amorphous Ga-Zn mixed oxide with a molar Ga-to-Zn ratio of 1:5, H atom (neighbours Zn at 1.73 Å (which has 3 O), Zn at 1.74 Å (3 O); nearest O at 2.90 and 2.95 Å) at an O vacancy holding two H (charge +2; as one H on metal and a hydroxyl; the missing O was bonded to 4 Zn; nearest metals Zn at 1.9 Å, Zn at 2.0 Å, Zn at 2.4 Å, Zn at 2.7 Å and Zn at 3.5 Å) | LAK on r²SCAN geometries (remark: such values missed their lab check, which had only other elements; a learned potential made the glass) | ²H NMR quadrupolar coupling parameter C_Q: 0.040 MHz | quadrupolar asymmetry: 0.77
amorphous In-Ga oxide (In:Ga = 2:1), H atom (neighbours Ga at 1.57 Å (which has 3 O), In at 2.07 Å (5 O); nearest O at 2.52 and 2.52 Å) at interstitial H (charge -1; as H on metal; nearest metals Ga at 1.6 Å, In at 2.1 Å, In at 2.6 Å, In at 3.2 Å and In at 3.5 Å) | DFT (r2SCAN) (remark: such values missed their lab check, which had only other elements; a learned potential made the glass; usually not the lowest form at this charge) | ²H NMR quadrupolar coupling parameter C_Q: 0.081 MHz | quadrupolar asymmetry: 0.18
amorphous multicomponent oxide with In, Ga and Zn cations in a mole ratio of 2:1:3, H atom (neighbours Zn at 1.65 Å (which has 3 O), Zn at 1.73 Å (4 O); nearest O at 2.20 and 2.61 Å) at interstitial H (charge -1; as H on metal; nearest metals Zn at 1.6 Å, Zn at 1.7 Å, Ga at 2.5 Å, Zn at 2.5 Å and Ga at 3.0 Å) | DFT (r2SCAN) (remark: such values missed their lab check, which had only other elements; a learned potential made the glass; usually not the lowest form at this charge) | ²H NMR quadrupolar coupling parameter C_Q: 0.042 MHz | quadrupolar asymmetry: 0.81
amorphous multicomponent oxide with In, Ga and Zn cations in a mole ratio of 1:4:1, H atom (neighbours Zn at 1.72 Å (which has 3 O), Zn at 1.73 Å (3 O), In at 2.36 Å (5 O); nearest O at 2.63 and 2.69 Å) at an O vacancy holding two H (charge 0; as two H on metals; the missing O was bonded to 1 In, 1 Ga and 2 Zn; nearest metals Zn at 1.9 Å, Zn at 2.0 Å, In at 2.2 Å, Ga at 2.3 Å and Ga at 3.6 Å) | HSE06 on r²SCAN geometries (remark: such values missed their lab check, which had only other elements; a learned potential made the glass; includes a lasting rearrangement of the glass) | ²H NMR quadrupolar coupling parameter C_Q: -0.042 MHz | quadrupolar asymmetry: 0.53
amorphous multicomponent oxide with In, Ga and Zn cations in a mole ratio of 2:3:1, H atom (neighbours Ga at 1.70 Å (which has 4 O), In at 2.16 Å (5 O); nearest O at 2.48 and 2.48 Å) at interstitial H (charge -1; as H on metal; nearest metals Ga at 1.7 Å, In at 2.2 Å, Ga at 2.8 Å, Zn at 2.9 Å and In at 3.0 Å) | LAK on r²SCAN geometries (remark: such values missed their lab check, which had only other elements; a learned potential made the glass; usually not the lowest form at this charge; includes a lasting rearrangement of the glass) | ²H NMR quadrupolar coupling parameter C_Q: 0.066 MHz | quadrupolar asymmetry: 0.08
amorphous InGaZnO4 of low density (5.53 g/cm³), H atom (neighbours Ga at 1.69 Å (which has 3 O), In at 1.92 Å (4 O); nearest O at 2.68 and 2.74 Å) at an O vacancy with one H 3.2 Å away (charge -1; as H on metal; the missing O was bonded to 3 In and 1 Ga; the metals nearest to the vacant site are Zn at 1.4 Å, In at 1.8 Å, In at 2.3 Å, Ga at 3.0 Å and Ga at 3.5 Å) | HSE06 on r²SCAN geometries (remark: such values missed their lab check, which had only other elements; a learned potential made the glass; metals trap two of the electrons, and in HSE06 such forms are almost never as stable as charge +1; includes a lasting rearrangement of the glass) | ²H NMR quadrupolar coupling parameter C_Q: 0.065 MHz | quadrupolar asymmetry: 0.35
amorphous In-Zn oxide (In:Zn = 1:3), H atom (neighbours Zn at 1.59 Å (which has 3 O), Zn at 1.88 Å (4 O); nearest O at 2.40 and 2.59 Å) at an O vacancy with one H 3.9 Å away (charge -1; as H on metal; the missing O was bonded to 1 In and 3 Zn; the metals nearest to the vacant site are Zn at 1.5 Å, Zn at 1.7 Å, Zn at 1.8 Å, Zn at 2.6 Å and Zn at 2.9 Å) | HSE06 on r²SCAN geometries (remark: such values missed their lab check, which had only other elements; a learned potential made the glass; metals trap two of the electrons, and in HSE06 such forms are almost never as stable as charge +1) | ²H NMR quadrupolar coupling parameter C_Q: 0.082 MHz | quadrupolar asymmetry: 0.07
amorphous multicomponent oxide with In, Ga and Zn cations in a mole ratio of 3:1:2, H atom (neighbours Ga at 1.60 Å (which has 3 O), In at 2.22 Å (4 O), In at 2.39 Å (5 O); nearest O at 2.49 and 2.71 Å) at an O vacancy holding one H (charge -1; as H on metal; the missing O was bonded to 3 In and 1 Ga; nearest metals In at 2.0 Å, Ga at 2.1 Å, In at 2.2 Å, In at 2.2 Å and Zn at 3.3 Å) | HSE06 on r²SCAN geometries (remark: such values missed their lab check, which had only other elements; a learned potential made the glass; it may ionize in a larger cell; metals trap two of the electrons, and in HSE06 such forms are almost never as stable as charge +1) | ²H NMR quadrupolar coupling parameter C_Q: 0.069 MHz | quadrupolar asymmetry: 0.32
a-In₂O₃, H atom (neighbours In at 1.72 Å (which has 5 O); nearest O at 2.53 and 2.72 Å) at interstitial H (charge -1; as H on metal; nearest metals In at 1.7 Å, In at 3.1 Å, In at 3.1 Å, In at 3.2 Å and In at 3.5 Å) | LAK on r²SCAN geometries (remark: such values missed their lab check, which had only other elements; a learned potential made the glass; usually not the lowest form at this charge; includes a lasting rearrangement of the glass) | ²H NMR quadrupolar coupling parameter C_Q: 0.061 MHz | quadrupolar asymmetry: 0.08
amorphous Ga-Zn mixed oxide with a molar Ga-to-Zn ratio of 1:1, H atom (neighbours Ga at 1.59 Å (which has 3 O), Zn at 2.17 Å (3 O); nearest O at 2.80 and 2.81 Å) at an O vacancy holding one H (charge +1; as H on metal; the missing O was bonded to 1 Ga and 3 Zn; nearest metals Ga at 1.9 Å, Zn at 2.1 Å, Zn at 2.7 Å, Ga at 2.8 Å and Zn at 3.1 Å) | LAK on r²SCAN geometries (remark: such values missed their lab check, which had only other elements; a learned potential made the glass) | ²H NMR quadrupolar coupling parameter C_Q: 0.070 MHz | quadrupolar asymmetry: 0.12
amorphous In-Ga mixed oxide with a molar In-to-Ga ratio of 1:1, H atom (neighbours Ga at 1.77 Å (which has 4 O), In at 2.14 Å (5 O), In at 2.30 Å (6 O); nearest O at 2.39 and 2.44 Å) at interstitial H (charge -1; as H on metal; nearest metals Ga at 1.8 Å, In at 2.1 Å, In at 2.3 Å, In at 3.0 Å and Ga at 3.3 Å) | LAK on r²SCAN geometries (remark: such values missed their lab check, which had only other elements; a learned potential made the glass; usually not the lowest form at this charge) | ²H NMR quadrupolar coupling parameter C_Q: 0.033 MHz | quadrupolar asymmetry: 0.83
amorphous In-Ga mixed oxide with a molar In-to-Ga ratio of 3:1, H atom (neighbours In at 1.89 Å (which has 5 O), In at 1.97 Å (4 O); nearest O at 2.87 and 2.93 Å) at an O vacancy holding one H (charge +1; as H on metal; the missing O was bonded to 3 In and 1 Ga; nearest metals In at 2.1 Å, In at 2.1 Å, Ga at 2.4 Å, In at 2.6 Å and In at 3.6 Å) | LAK on r²SCAN geometries (remark: such values missed their lab check, which had only other elements; a learned potential made the glass) | ²H NMR quadrupolar coupling parameter C_Q: 0.059 MHz | quadrupolar asymmetry: 0.23
amorphous In-Zn mixed oxide with a molar In-to-Zn ratio of 2:1, H atom (neighbours Zn at 1.97 Å (which has 5 O), In at 1.98 Å (5 O), Zn at 2.03 Å (4 O); nearest O at 2.47 and 2.54 Å) at interstitial H (charge -1; as H on metal; nearest metals Zn at 2.0 Å, In at 2.0 Å, Zn at 2.0 Å, Zn at 2.3 Å and Zn at 3.1 Å) | HSE06 on r²SCAN geometries (remark: such values missed their lab check, which had only other elements; a learned potential made the glass; it may ionize in a larger cell; usually not the lowest form at this charge) | ²H NMR quadrupolar coupling parameter C_Q: -0.030 MHz | quadrupolar asymmetry: 0.52
amorphous Ga-Zn mixed oxide with a molar Ga-to-Zn ratio of 5:1, H atom (of a hydroxyl; nearest O at 0.968 and 2.27 Å; its O has Ga at 1.93 Å (which has 5 O), Ga at 2.11 Å (4 O)) at interstitial H (charge -1; as a hydroxyl; nearest metals Ga at 2.4 Å, Ga at 2.6 Å, Zn at 2.7 Å, Ga at 3.0 Å and Ga at 3.2 Å) | DFT (r2SCAN) (remark: such values missed their lab check, which had only other elements; a learned potential made the glass; metals trap two of the electrons; includes a lasting rearrangement of the glass) | ²H NMR quadrupolar coupling parameter C_Q: 0.291 MHz | quadrupolar asymmetry: 0.09
amorphous Ga2O3, H atom (neighbours Ga at 1.68 Å (which has 2 O), Ga at 1.90 Å (4 O); nearest O at 2.32 and 2.45 Å) at an O vacancy with one H 2.4 Å away (charge -1; as H on metal; the missing O was bonded to 4 Ga; the metals nearest to the vacant site are Ga at 1.2 Å, Ga at 1.5 Å, Ga at 3.2 Å, Ga at 3.4 Å and Ga at 3.4 Å) | LAK on r²SCAN geometries (remark: such values missed their lab check, which had only other elements; a learned potential made the glass; metals trap two of the electrons) | ²H NMR quadrupolar coupling parameter C_Q: 0.064 MHz | quadrupolar asymmetry: 0.26
amorphous multicomponent oxide with In, Ga and Zn cations in a mole ratio of 5:1:6, H atom (neighbours Ga at 1.58 Å (which has 3 O); nearest O at 2.69 and 2.69 Å) at an O vacancy holding one H (charge +1; as H on metal; the missing O was bonded to 2 In and 1 Ga; nearest metals Ga at 1.8 Å, In at 2.5 Å, In at 2.5 Å, Zn at 3.2 Å and In at 3.6 Å) | DFT (r2SCAN) (remark: such values missed their lab check, which had only other elements; a learned potential made the glass) | ²H NMR quadrupolar coupling parameter C_Q: 0.071 MHz | quadrupolar asymmetry: 0.15
amorphous In-Zn oxide (In:Zn = 1:1), H atom (neighbours Zn at 1.66 Å (which has 3 O), Zn at 1.81 Å (3 O); nearest O at 2.36 and 2.55 Å) at an O vacancy with one H 2.2 Å away (charge -1; as H on metal; the missing O was bonded to 2 In and 1 Zn; the metals nearest to the vacant site are Zn at 1.7 Å, In at 1.7 Å, In at 1.9 Å, Zn at 3.1 Å and Zn at 3.5 Å) | HSE06 on r²SCAN geometries (remark: such values missed their lab check, which had only other elements; a learned potential made the glass; it may ionize in a larger cell; metals trap two of the electrons, and in HSE06 such forms are almost never as stable as charge +1) | ²H NMR quadrupolar coupling parameter C_Q: 0.072 MHz | quadrupolar asymmetry: 0.11
amorphous multicomponent oxide with In, Ga and Zn cations in a mole ratio of 4:2:3, H atom (neighbours Ga at 1.58 Å (which has 3 O); nearest O at 2.52 and 2.66 Å) at an O vacancy with one H 3.4 Å away (charge -1; as H on metal; the missing O was bonded to 1 In, 1 Ga and 2 Zn; the metals nearest to the vacant site are In at 1.4 Å, In at 2.1 Å, In at 2.1 Å, Zn at 3.0 Å and Ga at 3.4 Å) | LAK on r²SCAN geometries (remark: such values missed their lab check, which had only other elements; a learned potential made the glass; metals trap two of the electrons, and in HSE06 such forms are almost never as stable as charge +1) | ²H NMR quadrupolar coupling parameter C_Q: 0.069 MHz | quadrupolar asymmetry: 0.05
amorphous Ga-Zn mixed oxide with a molar Ga-to-Zn ratio of 1:2, H atom (neighbours Zn at 1.66 Å (which has 3 O), Zn at 1.69 Å (3 O); nearest O at 2.62 and 2.68 Å) at an O vacancy holding two H (charge 0; as two H on metals; the missing O was bonded to 1 Ga and 3 Zn; nearest metals Ga at 1.7 Å, Zn at 2.2 Å, Zn at 2.4 Å, Zn at 2.5 Å and Zn at 3.3 Å) | LAK on r²SCAN geometries (remark: such values missed their lab check, which had only other elements; a learned potential made the glass; includes a lasting rearrangement of the glass) | ²H NMR quadrupolar coupling parameter C_Q: -0.045 MHz | quadrupolar asymmetry: 0.79
amorphous In-Ga mixed oxide with a molar In-to-Ga ratio of 1:5, H atom (neighbours Ga at 1.54 Å (which has 3 O), In at 2.43 Å (3 O); nearest O at 2.62 and 2.68 Å) at an O vacancy holding one H (charge -1; as H on metal; the missing O was bonded to 1 In and 2 Ga; nearest metals In at 1.8 Å, Ga at 2.0 Å, Ga at 2.2 Å, Ga at 3.3 Å and Ga at 3.5 Å) | HSE06 on r²SCAN geometries (remark: such values missed their lab check, which had only other elements; a learned potential made the glass; metals trap two of the electrons, and in HSE06 such forms are almost never as stable as charge +1) | ²H NMR quadrupolar coupling parameter C_Q: 0.081 MHz | quadrupolar asymmetry: 0.11
amorphous In-Ga mixed oxide with a molar In-to-Ga ratio of 1:2, H atom (of a hydroxyl; nearest O at 1.003 and 1.59 Å; its O has Ga at 1.85 Å (which has 4 O), In at 2.20 Å (6 O)) at interstitial H (charge +1; as a hydroxyl; nearest metals Ga at 2.4 Å, Ga at 2.5 Å, In at 2.6 Å, Ga at 2.9 Å and In at 3.3 Å) | DFT (r2SCAN) (remark: such values missed their lab check, which had only other elements; a learned potential made the glass; includes a lasting rearrangement of the glass) | ²H NMR quadrupolar coupling parameter C_Q: 0.185 MHz | quadrupolar asymmetry: 0.10
amorphous multicomponent oxide with In, Ga and Zn cations in a mole ratio of 1:3:6, H atom (neighbours Zn at 1.62 Å (which has 3 O), Zn at 1.83 Å (4 O); nearest O at 2.60 and 2.64 Å) at interstitial H (charge -1; as H on metal; nearest metals Zn at 1.6 Å, Zn at 1.8 Å, Ga at 2.5 Å, Zn at 3.1 Å and Zn at 3.3 Å) | HSE06 on r²SCAN geometries (remark: such values missed their lab check, which had only other elements; a learned potential made the glass; usually not the lowest form at this charge) | ²H NMR quadrupolar coupling parameter C_Q: 0.048 MHz | quadrupolar asymmetry: 0.77
amorphous Ga-Zn mixed oxide with a molar Ga-to-Zn ratio of 2:1, H atom (of a hydroxyl; nearest O at 1.000 and 1.66 Å; its O has Ga at 1.90 Å (which has 4 O), Ga at 1.93 Å (4 O)) at interstitial H (charge +1; as a hydroxyl; nearest metals Ga at 2.4 Å, Zn at 2.5 Å, Ga at 2.5 Å, Ga at 2.6 Å and Zn at 3.3 Å) | HSE06 on r²SCAN geometries (remark: such values missed their lab check, which had only other elements; a learned potential made the glass) | ²H NMR quadrupolar coupling parameter C_Q: 0.193 MHz | quadrupolar asymmetry: 0.10
amorphous In-Zn mixed oxide with a molar In-to-Zn ratio of 5:1, H atom (of a hydroxyl; nearest O at 0.984 and 1.82 Å; its O has In at 2.19 Å (which has 5 O), In at 2.22 Å (6 O), In at 2.44 Å (6 O)) at interstitial H (charge -1; as a hydroxyl; nearest metals In at 2.5 Å, In at 2.6 Å, In at 2.6 Å, In at 2.8 Å and In at 2.9 Å) | LAK on r²SCAN geometries (remark: such values missed their lab check, which had only other elements; a learned potential made the glass; it may ionize in a larger cell; metals trap two of the electrons, and in HSE06 such forms are almost never as stable as charge +1) | ²H NMR quadrupolar coupling parameter C_Q: 0.238 MHz | quadrupolar asymmetry: 0.08
amorphous In-Zn mixed oxide with a molar In-to-Zn ratio of 1:2, H atom (of a hydroxyl; nearest O at 0.965 and 2.73 Å; its O has Zn at 2.05 Å (which has 4 O), In at 2.14 Å (5 O)) at interstitial H (charge -1; as a hydroxyl; nearest metals Zn at 2.7 Å, In at 2.7 Å, Zn at 2.8 Å, Zn at 3.1 Å and Zn at 3.1 Å) | DFT (r2SCAN) (remark: such values missed their lab check, which had only other elements; a learned potential made the glass; it may ionize in a larger cell; metals trap two of the electrons, and in HSE06 such forms are almost never as stable as charge +1; includes a lasting rearrangement of the glass) | ²H NMR quadrupolar coupling parameter C_Q: 0.310 MHz | quadrupolar asymmetry: 0.06
amorphous multicomponent oxide with In, Ga and Zn cations in a mole ratio of 2:1:2, H atom (of a hydroxyl; nearest O at 1.008 and 1.64 Å; its O has In at 2.10 Å (which has 5 O), In at 2.20 Å (6 O)) at interstitial H (charge +1; as a hydroxyl; nearest metals Zn at 2.5 Å, In at 2.6 Å, In at 2.7 Å, Zn at 2.9 Å and In at 3.1 Å) | DFT (r2SCAN) (remark: such values missed their lab check, which had only other elements; a learned potential made the glass) | ²H NMR quadrupolar coupling parameter C_Q: 0.176 MHz | quadrupolar asymmetry: 0.11
amorphous In-Ga-Zn oxide (In:Ga:Zn = 2:1:1), H atom (of a hydroxyl; nearest O at 0.973 and 2.26 Å; its O has In at 2.18 Å (which has 5 O), In at 2.30 Å (6 O), In at 2.31 Å (5 O); H at 2.28 Å) at an O vacancy holding two H (charge +2; as one H on metal and a hydroxyl; the missing O was bonded to 1 In, 2 Ga and 1 Zn; nearest metals Ga at 1.7 Å, Zn at 2.0 Å, In at 2.2 Å, Ga at 2.9 Å and In at 3.8 Å) | HSE06 on r²SCAN geometries (remark: such values missed their lab check, which had only other elements; a learned potential made the glass) | ²H NMR quadrupolar coupling parameter C_Q: 0.276 MHz | quadrupolar asymmetry: 0.02
amorphous multicomponent oxide with In, Ga and Zn cations in a mole ratio of 10:1:1, H atom (neighbours In at 1.86 Å (which has 3 O), In at 2.07 Å (5 O); nearest O at 2.54 and 2.64 Å) at an O vacancy with one H 2.5 Å away (charge -1; as H on metal; the missing O was bonded to 2 In and 1 Ga; the metals nearest to the vacant site are In at 1.4 Å, Ga at 1.6 Å, In at 2.2 Å, In at 3.2 Å and In at 3.5 Å) | HSE06 on r²SCAN geometries (remark: such values missed their lab check, which had only other elements; a learned potential made the glass; metals trap two of the electrons, and in HSE06 such forms are almost never as stable as charge +1) | ²H NMR quadrupolar coupling parameter C_Q: 0.037 MHz | quadrupolar asymmetry: 0.68
amorphous multicomponent oxide with In, Ga and Zn cations in a mole ratio of 4:1:1, H atom (neighbours In at 1.72 Å (which has 5 O); nearest O at 2.35 and 2.82 Å) at an O vacancy with one H 3.2 Å away (charge -1; as H on metal; the missing O was bonded to 2 In, 1 Ga and 1 Zn; the metals nearest to the vacant site are Ga at 1.5 Å, In at 1.9 Å, In at 2.1 Å, Ga at 3.7 Å and In at 3.8 Å) | HSE06 on r²SCAN geometries (remark: such values missed their lab check, which had only other elements; a learned potential made the glass; it may ionize in a larger cell; metals trap two of the electrons, and in HSE06 such forms are almost never as stable as charge +1; includes a lasting rearrangement of the glass) | ²H NMR quadrupolar coupling parameter C_Q: 0.066 MHz | quadrupolar asymmetry: 0.03
amorphous multicomponent oxide with In, Ga and Zn cations in a mole ratio of 1:3:2, H atom (of a hydroxyl; nearest O at 0.969 and 2.82 Å; its O has Ga at 1.86 Å (which has 4 O), Zn at 2.07 Å (5 O)) at interstitial H (charge -1; as a hydroxyl; nearest metals Ga at 2.3 Å, Zn at 2.5 Å, Zn at 3.0 Å, In at 3.2 Å and Zn at 3.4 Å) | DFT (r2SCAN) (remark: such values missed their lab check, which had only other elements; a learned potential made the glass; metals trap two of the electrons, and in HSE06 such forms are almost never as stable as charge +1) | ²H NMR quadrupolar coupling parameter C_Q: 0.292 MHz | quadrupolar asymmetry: 0.09
amorphous multicomponent oxide with In, Ga and Zn cations in a mole ratio of 1:2:1, H atom (of a hydroxyl; nearest O at 0.972 and 2.10 Å; its O has Ga at 1.96 Å (which has 5 O), Ga at 2.22 Å (5 O), In at 2.29 Å (4 O)) at interstitial H (charge -1; as a hydroxyl; nearest metals Ga at 2.5 Å, Ga at 2.5 Å, Ga at 2.8 Å, In at 2.8 Å and In at 3.0 Å) | HSE06 on r²SCAN geometries (remark: such values missed their lab check, which had only other elements; a learned potential made the glass; it may ionize in a larger cell; metals trap two of the electrons, and in HSE06 such forms are almost never as stable as charge +1; includes a lasting rearrangement of the glass) | ²H NMR quadrupolar coupling parameter C_Q: 0.278 MHz | quadrupolar asymmetry: 0.00
amorphous In-Zn oxide (In:Zn = 1:5), H atom (neighbours Zn at 1.66 Å (which has 3 O), Zn at 1.67 Å (3 O); nearest O at 2.73 and 2.73 Å) at an O vacancy holding two H (charge 0; as two H on metals; the missing O was bonded to 4 Zn; nearest metals Zn at 1.9 Å, Zn at 1.9 Å, Zn at 2.3 Å, Zn at 2.4 Å and Zn at 3.1 Å) | DFT (r2SCAN) (remark: such values missed their lab check, which had only other elements; a learned potential made the glass) | ²H NMR quadrupolar coupling parameter C_Q: 0.049 MHz | quadrupolar asymmetry: 0.87